Computed values

r2SCAN+rVV10 predicts that MoP (10-10) deposited on AlGaN₂ (010) [wurtzite (10-10)] (remark: this method failed a lab check: work of separation) has an interfacial work of separation of 1.78 J/m².
r2SCAN+rVV10 gives P63/mmc C(0001) on R-3m Bi(0001) an interfacial work of separation of 0.273 J/m², a shortest interfacial contact distance of 3.52 Å and a work function of C minus that of Bi of 0.394 eV.
r2SCAN+rVV10 predicts that Sc₂S₃ (001) deposited on Sc₂Se₃ (001) has an interfacial work of separation of 1.31 J/m², a shortest interfacial contact distance of 2.62 Å and an interface dipole of -0.325 eV.
r2SCAN+rVV10 predicts that I4122 CdAs2(110) on R-3m RbDyO2(0001) has an interfacial work of separation of 0.932 J/m², a shortest interfacial contact distance of 2.21 Å and an interface dipole of 4.20 eV.